Simulation summary

Rb3Bi2SbF12 in Pna21 / DFT-r2SCAN / bulk modulus 30 GPa
Cu5ZnPt2O8 in Immm, orthorhombic / r2SCAN+U / bulk modulus 170 GPa
LiMg2Si4As7 in P21 / DFT (LDA) / bulk modulus 61 GPa
NiPt3O6 in Pbam / r2SCAN+U / bulk modulus 223 GPa
YCo2B2 in I4/mmm / DFT-PBEsol / bulk modulus 155 GPa
Ti4C3S in P6_3/mmc, hexagonal / DFT-r2SCAN / bulk modulus 219 GPa
Y6N5 in C2/m, monoclinic / DFT-r2SCAN / bulk modulus 138 GPa
LiBePS4 in I-4, tetragonal / DFT-r2SCAN / bulk modulus 40 GPa